BeCdZn2P4 in P21 by HSE06, on the structure from r2SCAN, of the electrons alone, at long wavelengths => HSE06-calculated refractive-index anisotropy Δn 0.360, refractive index n (HSE06) 3.488
cubic ordered K$_{0.5}$Na$_{0.5}$Au$_2$ in F-43m, cubic by BEEF-vdW => calculated energy band gap 0.00 eV
chalcopyrite MgSiP$_2$ in I-42d, tetragonal, temperature: 300 by r²SCAN => lattice thermal conductivity along the most conductive direction at 300 K (BTE, r2SCAN) 26.64 W/m·K, direction-averaged phonon thermal conductivity of the isotopically pure crystal at 300 K from the Boltzmann transport equation with r2SCAN 27.08 W/m·K, 4-phonon to total scattering rate ratio for heat-carrying modes (phonon BTE, r2SCAN, 300 K) 6.3 %, Λ at κ$_{cum}$/κ$_L$ = 0.5 (r2SCAN phonon BTE, 300 K) 202.4 nm, κ$_{lat}$ along the a axis at 300 K from the phonon Boltzmann equation in r2SCAN 26.64 W/m·K, lattice thermal conductivity along the b axis at 300 K (BTE, r2SCAN) 26.64 W/m·K
trigonal Y$_6$BaSi$_3$B$_6$O$_{24}$F$_2$ in P3m1, trigonal by r²SCAN => calculated energy band gap 5.92 eV
(112)-oriented orthorhombic RhPO$_4$ surface in Cmcm, orthorhombic by r²SCAN => surface energy 1.33 J/m^2
monoclinic Mo$_2$VCa$_2$Rb$_3$O$_{12}$ in C2/c, monoclinic, temperature: 300, mass of: Rb, mass: 39.0 by Boltzmann equation in the hybrid HSE06, with Rb's mass set to 39 => ⟨κ$_l$⟩ (300 K, BTE, HSE06, one element assigned a different mass) 0.68 W/m·K, κ$_L$ along the highest-κ$_L$ direction with one element's mass modified (BTE, HSE06, 300 K) 0.75 W/m·K, smallest principal value of the HSE06 BTE lattice thermal conductivity tensor at 300 K with the mass of one element artificially altered 0.63 W/m·K, HSE06 BTE anisotropy factor of κ$_{lat}$ (max/min over directions) at T = 300 K with the mass of one atomic species changed 1.18, average isotopically pure lattice thermal conductivity at 300 K (BTE, HSE06, atomic mass of one element changed) 0.68 W/m·K, HSE06-BTE average phonon linewidth normalized by frequency at 300 K with mass substitution on one element 7.70 %
monoclinic VTaCu$_2$Ag$_2$Cs$_2$Te$_8$ in P2, monoclinic, temperature: 300, mass of: Cs, mass: 10.0 by Boltzmann equation in r2SCAN+rVV10, with Cs's mass set to 10 => relative coherence contribution to the lattice thermal conductivity at 300 K (BTE, r2SCAN, one element's mass changed) 4.95 %, r2SCAN BTE 4ph share of heat-carrying phonon scattering at T = 300 K with mass substitution on one element 16.0 %, κ-weighted median phonon MFP at 300 K with mass substitution on one element (Boltzmann transport, r2SCAN meta-GGA) 25.8 nm, κ$_L$ along a at 300 K (BTE, r2SCAN, one element's mass modified) 1.69 W/m·K, b-direction κ$_{ph}$ at 300 K from the Peierls–Boltzmann equation at the r²SCAN level, with one element assigned a different atomic mass 1.46 W/m·K, κ$_L$ along c at 300 K (r2SCAN BTE, mass of one atomic species changed) 0.41 W/m·K
monoclinic TaHfONSe$_2$ in P2$_1$, monoclinic by r2SCAN+rVV10 => net spin moment 0.00 μ_B/atom
intermetallic Ho₂AgIn₃ in P3m1, trigonal by r²SCAN => incompressibility 69 GPa
cubic Ru$_2$Bi$_2$O$_7$ in Fd-3m, cubic by SCAN => formation energy from the elements -1.19 eV atom⁻¹
rhombohedral Be$_3$CoSc$_2$ in R-3m, rhombohedral by r²SCAN => ρ$_{calc}$ 3.77 g/cm³, signed distance to the hull of all other phases (positive above) 54 meV/atom, crystal binding energy relative to isolated atoms 4.20 eV atom⁻¹, density of states at the Fermi level 0.55 per eV per atom
orthorhombic HgSrSiS$_4$ in Pnn2, orthorhombic by r2SCAN+rVV10 => lowest zone-center optical phonon frequency 25 1/cm, frequency of the highest optical mode at the Γ point (LO–TO splitting included) 574 1/cm, average frequency ω$_{avg}$ of the polar lattice vibrations 46 1/cm